rev-vdW-DF2//r2SCAN+rVV10 predicts that the reaction PhSH → SPh* + H* (by S-H scission, opening one of the surface's Si-O bonds; PhSH = benzenethiol) on a-SiO2 slab with 4.1 surface OH per nm² (in-plane cell area 1.45 nm²) (remark: not checked against measurements; one patch of a glass that a learned potential made; the slab has a lower form) has a ΔE, separated reactants → adsorbed products of 0.23 eV. r2SCAN+rVV10 gives the reaction Mo(cht)(CO)3 → Mo(cht)(CO)2* + CO* (Mo(cht)(CO)3 = tricarbonyl(cycloheptatriene)molybdenum) on bare W(110) (1.13 nm² cell) (remark: not checked against measurements) a ΔE, separated reactants → adsorbed products, annealed surface of -6.89 eV. r2SCAN on r2SCAN+rVV10 geometries gives the reaction B-C + H2 → B-H + H-C of one molecule with one B-C bond in amorphous SiBCN (hydrogen content 8 at.%, cell composition Si28B24N54C8H10) (one representative reaction site, r(B–C) = 1.61 Å, first shell of attacked B: 2 N + 1 C, of leaving C: 1 B + 3 Si, at 102°, 110° and 132° from the C–B bond) (remark: the same calculation in r2SCAN+rVV10 missed its lab check on reaction energies; the glass is a bond-switching model; this glass's gap and easiest reactions may be those of defects) an E(product) − E(empty glass) − E(free molecule) of 0.30 eV. optB88-vdW//rev-vdW-DF2 gives the reaction MoO2Cl* → MoOCl* + O* on Mo(110) precovered with 8.0 O per nm² (1.12 nm² cell) (remark: this method puts whole depositions too far uphill; the layer rearranges into a higher form than its reference, and a lower one may exist) a reaction energy at infinite separation of the adsorbed species of -0.02 eV. optB88-vdW//rev-vdW-DF2 predicts that the reaction Al(C2H5)(dmap)* → Al(dmap)* + C2H5* on Al/Ni-terminated NiAl(110) (dmap: 1-dimethylamino-2-propoxide) (remark: this method puts whole depositions too far uphill) has a reaction energy at infinite separation of the adsorbed species of 0.90 eV. RPBE//r2SCAN+rVV10 predicts that the etch step (*Si)2(*SiF)GeF + H(g) → (*Si)2GeHF + *SiF• (H• breaking the Ge-Si dimer bond, from the Ge side) on (100)-(2×1) Si0.5Ge0.5 with one F on each dimer atom (initial first coordination shell of one Ge: F at 1.74 Å and Si at 2.40, 2.41, 2.46 Å, in-plane cell area 1.22 nm²) (remark: not checked against measurements; one random arrangement of the alloy) has a ΔE_rxn (separated reactants → product) of -1.09 eV. optB88-vdW//rev-vdW-DF2 predicts that splitting of IrO(CH2CHCHCH2)* into co-products IrO* and CH2CHCHCH2* on the (111) face of iridium (remark: this method puts whole depositions too far uphill) has a reaction energy at infinite separation of the adsorbed species of -0.54 eV. optB88-vdW//rev-vdW-DF2 gives the CH2CO* + O* → CHCO* + OH* step on the (10-15) surface of Ru (remark: not checked against measurements) a reaction energy at infinite separation of the adsorbed species of 0.09 eV. RPBE//rev-vdW-DF2 gives the reaction TiCp(NH)Cl3* → TiCpCl3* + NH* on N/Ti-terminated TiN(100) (remark: this method puts whole depositions too far uphill) a reaction energy at infinite separation of the adsorbed species of 1.03 eV. r2SCAN+rVV10//rev-vdW-DF2 gives the reaction MoCp2(NH)* + H* → MoCp(NH)* + CpH* on Mo/N-terminated β-Mo2N(001) (remark: this method puts whole depositions too far uphill; the program warned about an electronic state) a reaction energy at infinite separation of the adsorbed species of -1.16 eV. ωB97M-V//r2SCAN+rVV10 predicts that the reaction SiH2(g) + H* → SiH3* (insertion in a surface bond) at a surface Si atom on biaxially strained H-covered Si(001)-(2×1), ε = +1.5% (in-plane supercell area 2.44 nm²) (remark: not checked against measurements; a structure isn't fully relaxed) has a reaction energy ΔE, separated reactants → product of -2.68 eV. PBE0-D3(BJ) on r2SCAN+rVV10 geometries predicts that the reaction Si-N + H2 → Si-H + H-N of one molecule with one Si-N bond in amorphous Si3N4 (mean over 3 typical bonds) (remark: the same calculation in r2SCAN+rVV10 missed its lab check on reaction energies; a learned potential made the glass; many such bonds gave no path; at some sites the attacked bond doesn't fully break) has an E(product) − E(empty glass) − E(free molecule) of 1.03 eV. optB88-vdW//rev-vdW-DF2 predicts that the loss of one B atom from adsorbed BBB to the Ni/Si-terminated NiSi(111) surface, leaving B2* and B* (remark: not checked against measurements; the surface itself rearranges) has a reaction energy at infinite separation of the adsorbed species of -0.23 eV. ωB97M-V//r2SCAN+rVV10 predicts that the reaction OH* + BuNH2 → C4H10N* + H2O (BuNH2 = butylamine) on a-HfO2 slab with 6.7 surface OH per nm² (in-plane cell area 1.19 nm²) (remark: not checked against measurements; one patch of a glass that a learned potential made) has a ΔE, separated reactants → adsorbed products of -0.28 eV, a reaction energy between isolated reactants and isolated products of 0.47 eV and an E_des of the gaseous product of 0.76 eV. HSE06-D3(BJ)//r2SCAN+rVV10 gives the reaction [C2H3O2]* + MoCl5 → Cl* + [C2H3O2]MoCl4* at a full inhibitor layer of acetic acid (bound by AcOH + OH* → C2H3O2* + H2O; 5.4 per nm²) on a-Al2O3 slab with 7.2 surface OH per nm² (in-plane cell area 1.11 nm²) (remark: not checked against measurements; one patch of a glass that a learned potential made; other bonds change too; the reference layer relaxed to a lower form; the slab has a lower form) a ΔE, separated reactants → adsorbed products of -0.15 eV. optB88-vdW//rev-vdW-DF2 gives the reaction CH3NCH* → CH3NC* + H* on Ni-terminated δ-Ni2Si(100) (axes b < a < c) (remark: not checked against measurements) a reaction energy at infinite separation of the adsorbed species of 0.36 eV. RPBE//rev-vdW-DF2 predicts that the elementary step CHCHCHCHCH* + * → CHCHCHCHC* + H* on Rh(111) (remark: not checked against measurements) has a reaction energy at infinite separation of the adsorbed species of -0.22 eV. HSE06-D3(BJ)//r2SCAN+rVV10 predicts that the reaction O-H* + MoO2Cl2 → O-MoO2Cl* + HCl at a full inhibitor layer of butanethiol (bound by BuSH + OH* → C4H9S* + H2O; 2.7 per nm²) on a-TiO2 slab with 4.1 surface OH per nm² (in-plane cell area 1.46 nm²) (remark: not checked against measurements; one patch of a glass that a learned potential made) has a ΔE, separated reactants → adsorbed products of -0.79 eV. rev-vdW-DF2 predicts that SiI2N(CH3)2(ads) → N(CH3)2(ads) + SiI2(ads) on Si-terminated t-WSi2(112) (remark: not checked against measurements; a pose with a barely broken bond is lower) has a reaction energy at infinite separation of the adsorbed species of 0.01 eV. rev-vdW-DF2 predicts that cyclo[CH(SiCl2)CHCHCHCH](ads) → cyclo[CH(SiCl)CHCHCHCH](ads) + Cl(ads) over Si-terminated NbSi2 (10-12) (remark: not checked against measurements) has a reaction energy at infinite separation of the adsorbed species of -0.30 eV.